LDA+SOC predicts that TiCo (Pnma, #62) has a calculated band gap of 0.00 eV. Measurements on TiCo (Pm-3m) find a band gap of 0 eV (a metal, no gap).